Calculated properties

compound & symmetry & case & theory & remark & top optical phonon [cm⁻¹] \\
\hline
W$_{2}$MoGeC$_{4}$ & #156 & -0.5% biaxial strain in the (11-20) plane & r²SCAN & without LO-TO splitting & 729 \\
Ga2Al4P3N3 & P3m1 & - & PET-MAD-S 1.6 (machine-learned potential) & without LO-TO splitting & 752 \\
HfCu$_{5}$Al & #123 & - & GGA-PBEsol & without LO-TO splitting & 324 \\
Ca$_{2}$Co$_{3}$Ag & #166 & - & HSE & without LO-TO splitting & 232 \\
Ba$_{2}$HgO$_{2}$Br$_{2}$ & #12 & +1.2% uniaxial strain along [001] & r2SCAN+D4 & without LO-TO splitting & 586 \\
LuSbO$_{4}$ & #88 & - & r²SCAN & without LO-TO splitting & 740 \\
CdPd$_{2}$Cu & #225 & - & GGA-PBEsol & without LO-TO splitting & 201 \\
Ti$_{2}$Ir$_{2}$BiSb & #115 & on the lattice of Hf2Ir2BiSb & HSE & without LO-TO splitting & 242 \\
Cd5S3Te2 & I-4m2 & - & LDA & without LO-TO splitting & 287 \\
cadmium cyanamide (CdCN$_{2}$) & #122 & -0.75% biaxial strain in the (100) plane & GGA-PBEsol & without LO-TO splitting & 2064 \\
ω-zirconium & #191 & - & PET-MAD-S 1.6 (machine-learned potential) & without LO-TO splitting & 155 \\
PdInAu$_{2}$Sn$_{2}$ & #160 & - & MACE-MPA-0 (machine-learned potential) & without LO-TO splitting & 157 \\
HfTiCN & #160 & at 7.5 GPa & GGA-PBEsol & without LO-TO splitting & 706 \\
Rh$_{3}$PtGa$_{2}$ & #10 & +3% biaxial strain in the (001) plane, other dimensions held & MACE-MPA-0 (machine-learned potential) & without LO-TO splitting & 192 \\
tetragonal yttrium dicarbide & #139 & - & GGA-PBEsol & without LO-TO splitting & 1644 \\
CaAg$_{4}$P$_{2}$ & #65 & +1.6% biaxial strain in the (001) plane & r²SCAN & without LO-TO splitting & 384 \\
PtCd2 & Cmcm & - & PET-OMAD-S (machine-learned potential) & without LO-TO splitting & 174 \\
HgScAu$_{2}$Si$_{2}$ & #187 & +4.5% biaxial strain in the (0001) plane, other dimensions held & GGA-PBEsol & without LO-TO splitting & 266 \\
CsKS & R-3m & - & LDA & without LO-TO splitting & 193 \\
SrV$_{2}$PdO$_{8}$ & #147 & - & GGA-PBEsol & without LO-TO splitting & 948 \\
BaCa$_{3}$Se$_{4}$ & #194 & - & MACE-MPA-0 (machine-learned potential) & without LO-TO splitting & 241 \\
germanium disulfide (GeS$_{2}$) & #58 & - & GGA-PBEsol & without LO-TO splitting & 397 \\
CrIrSe & Cmcm & on the lattice of CrIrTe & r2SCAN+D3(BJ) & without LO-TO splitting & 336 \\
ZnAl$_{4}$P$_{4}$S & #160 & on the lattice of ZnGa4P4S & HSE & without LO-TO splitting & 488 \\